Q: What does r2SCAN+rVV10 give for cubic Tl2TiCl6 (Fm-3m)?
A: The electron effective mass m* is 2.10 m_0.

Q: What does r2SCAN+rVV10 give for orthorhombic K2NaGaP2 (Ibam)?
A: The electron effective mass m* is 0.75 m_0.

Q: What does DFT (r2SCAN) give for orthorhombic distrontium cerate (Pbam)?
A: The electron effective mass m* is 32.00 m_0.

Q: What does DFT (r2SCAN) give for CuMgPdO4 (Imma)?
A: The electron effective mass m* is 0.63 m_0.

Q: What does r2SCAN+U give for Sr3CoInO6 (R-3c)?
A: The electron effective mass m* is 12.00 m_0.

Task: estimate the r2SCAN+rVV10 result for monoclinic C6H7NS (Pc).
Answer: electron effective mass m* 1.50 m_0

Task: estimate the r2SCAN+U result for triclinic SrLaFeVO6 (P1).
Answer: electron effective mass m* 2.90 m_0

Task: estimate the DFT (r2SCAN) result for monoclinic Ba2PbThO6 (P21/c).
Answer: electron effective mass m* 0.56 m_0

Q: What does r2SCAN+rVV10 give for trigonal CsGaSbH (P3m1)?
A: The electron effective mass m* is 0.09 m_0.

Task: estimate the r2SCAN+U result for Fe2Mo3O8 (Cmc21).
Answer: electron effective mass m* 11.00 m_0

Q: What does DFT (r2SCAN) give for rhombohedral Y4Ti3GeO14 (R-3m)?
A: The electron effective mass m* is 2.20 m_0.

Q: What does r2SCAN+rVV10 give for monoclinic K3H2I3 (C2/m)?
A: The electron effective mass m* is 0.55 m_0.

Task: estimate the r2SCAN+rVV10 result for monoclinic Bi2In4S9 (P21/m).
Answer: electron effective mass m* 0.41 m_0

Q: What does r2SCAN+rVV10 give for C5H5Cl2CuNO (P21/c)?
A: The electron effective mass m* is 21.00 m_0.

Task: estimate the r2SCAN+rVV10 result for monoclinic Na2CeUSe4 (P2/m).
Answer: electron effective mass m* 0.80 m_0

Task: estimate the DFT (r2SCAN) result for cubic HfNiGe (F-43m).
Answer: electron effective mass m* 0.64 m_0